First-principles data

LDA on r²SCAN geometries predicts that the coherent twin boundary on (111) in CdTe (F-43m) (a rotation twin, under 3% compressive strain along the plane's normal, counting the work against that constant stress) has a potential energy offset for electrons across the fault, cation-face side minus anion-face side of 0.004 eV.
DFT-r2SCAN predicts that Cu-site Te at the (111) ISF in Cu (Fm3̄m) (remark: not checked against measurements) has a segregation energy at the site closest to the fault plane (negative = bound) of -0.162 eV.
optB88-vdW//rev-vdW-DF2 predicts that the reaction cyclo[C(CH2CH3)CH2CHCHCHCH]* → PhEt* + H* on Mo(321) (PhEt: ethylbenzene) (remark: the same calculation in rev-vdW-DF2 missed its lab check) has a barrier height from the adsorbed reactant to the transition state of 0.25 eV.
LAK on r²SCAN geometries predicts that an O atom (bonded to 4 In; 3.66 Å from the defect) at an O vacancy holding one H (charge +1; as H on metal; the missing O was bonded to 3 In; nearest metals In at 2.3 Å, In at 2.7 Å, In at 2.8 Å, In at 2.8 Å and In at 3.6 Å) in amorphous In₂O₃ (remark: such values missed their lab check; a learned potential made the glass) has a C_Q (e²qQ/h) of ¹⁷O of 1.36 MHz.
optB88-vdW//rev-vdW-DF2 gives SiH₂Cl(a) → SiHCl(a) + H(a) on the Si-terminated (111) face of NiSi₂ (remark: not checked against measurements) a reaction energy at infinite separation of the adsorbed species of 0.09 eV.
DFT (LDA) predicts that polar orthorhombic (Pca21) Hf0.5Zr0.5O2 ((001) film at -2% biaxial strain, one quasi-random Hf16Zr16O64 cell, uniform polarization reversal through the tetragonal structure) (remark: not checked against measurements) has a polarization reversal barrier of 57.0 meV per formula unit and a P_s along c (ΔP/2) of 62.1 μC/cm².
r²SCAN ΔSCF predicts that a Ga atom (neighbours O at 1.89, 1.93, 1.94 and 2.05 Å; H at 1.63 Å; nearest metal Zn at 3.18 Å; 1.63 Å from the defect) at an O vacancy holding one H (charge -1; as H on metal; the missing O was bonded to 2 In and 2 Ga; nearest metals Ga at 1.8 Å, Ga at 2.2 Å, In at 2.3 Å, In at 2.3 Å and Ga at 3.4 Å) in amorphous In-Ga-Zn oxide (In:Ga:Zn = 4:1:1) (remark: not checked against measurements; a learned potential made the glass; the structure isn't a minimum in HSE06; it may ionize in a larger cell; metals trap two of the electrons, and in HSE06 such forms are almost never as stable as charge +1; without the cell's charged background, about 0.2 eV higher per unit of positive charge) has a Ga 2p XPS binding energy shift vs. the mean over Ga atoms in the defect-free film of -0.05 eV.
DFT-HSE06 gives the (S_Si–Oᵢ) defect complex in Si (charge +1, spin 1/2, about C1 symmetry, nucleus: Si with 4 Si at 2.35 to 2.36 Å, 3.64 Å from the atom with the most spin) (remark: the isotropic part lacks core polarization) a weakest principal silicon-29 hyperfine coupling of -32.4 MHz, a median-magnitude eigenvalue of A(²⁹Si) of -34.5 MHz and a largest-magnitude principal value of the ²⁹Si hyperfine tensor of -41.6 MHz.
r²SCAN + Kubo-Greenwood on PBEsol geometries gives randomly distributed substitutional H on N sites in TaN (P6̄m2) (c = 2.9/100 per lattice site, or 6% relative to N sites only, static ions, directional average) (remark: not checked against measurements; unreliable and perhaps mostly an artifact, as the method gives even the perfect crystal a sizable resistivity; the host has few or slow carriers, so it may be off severalfold) a ρ_0 of 511 uOhm cm and a concentration-normalised residual resistivity of the defects of 170 μΩ cm per % of sites.
ωB97M(2)//PBE0-D3(BJ) predicts that the gas-phase reaction LuMe3 → LuMe2 + Me (remark: not checked against measurements) has a bond dissociation enthalpy (BDE) at 298 K of 270.5 kJ mol⁻¹.
unimolecular rate theory on ωB97M-V//PBE0-D3(BJ) predicts that gaseous Cu(hfac)(cod) (10 Pa in 100 Pa of N2, cod: 1,5-cyclooctadiene, hfac: hexafluoroacetylacetonate) (remark: this method missed its lab check on main-group rates; faster routes may be missing) has a log10 of an upper bound on the total one-step unimolecular decomposition rate in s⁻¹ at 100 °C of -4.8, a log10 of an upper bound on the total one-step unimolecular decomposition rate in s⁻¹ at 200 °C of 0.4, a log10 of an upper bound on the total one-step unimolecular decomposition rate in s⁻¹ at 300 °C of 3.7, a log10 of an upper bound on the total one-step unimolecular decomposition rate in s⁻¹ at 400 °C of 6.0 and a temperature at which the maximum estimate of the total one-step unimolecular dissociation rate reaches 0.01 s⁻¹ of 150 °C.
RPBE//rev-vdW-DF2 predicts that Al/Sc-terminated Al₃Sc(111): AlH₂(N(CH₃)₃)* -> AlH₂* + N(CH₃)₃* has a barrier height from the adsorbed reactant to the transition state of 0.53 eV.
transition-state theory on r²SCAN+rVV10 gives an inhibitor layer of diethyl sulfide (bound by Et2S → Et2S*) on OH-terminated amorphous HfO₂ (6.7 OH nm⁻²) (1.19 nm² slab cell, inhibitor loading 0.8 molecules/nm²) (remark: this method missed its lab check on layers' densities and losses; one patch of a glass that a learned potential made; this layer may not form) a log10 of the first-order rate constant for molecular desorption in s⁻¹ at 150 °C of 3.8, a log10 of the first-order rate constant for molecular desorption in s⁻¹ at 250 °C of 6.4, a log10 of the first-order rate constant for molecular desorption in s⁻¹ at 350 °C of 8.0 and a log10 of the first-order rate constant for molecular desorption in s⁻¹ at 450 °C of 9.2.
DD-r²SCAN gives N on Al's site in wurtzite AlN (P63mc) (net spin 0 μB at charge +2 and 1 μB at charge +1) an ε(+/2+) − E_v of 1.59 eV and an E_c − ε(+/2+) of 5.06 eV.
harmonic transition-state theory on optB88-vdW//rev-vdW-DF2 gives SiHF₃* dissociation to SiHF₂* + F* at the (211) surface of iridium (remark: the same calculation in rev-vdW-DF2 missed its lab check on barriers; it probably has a faster way to split; DFT didn't follow the whole path) a log10 k_fwd (s⁻¹) at 200 °C of 3.3, a log10 k_fwd (s⁻¹) at 300 °C of 4.8, a log10 k_fwd (s⁻¹) at 400 °C of 5.9, a log10 of the backward rate constant in site⁻¹ s⁻¹ at 300 °C and unit coverages of 5.1 and a log10 of the probability of reaction per surface impingement from the gas at 300 °C of -7.5.
r²SCAN+rVV10//rev-vdW-DF2 predicts that PH3 adsorbed on Al/Ni-terminated NiAl(110) (remark: the same calculation in rev-vdW-DF2 missed its lab check) has an adsorption energy ΔE_ads (exothermic negative) of -1.12 eV.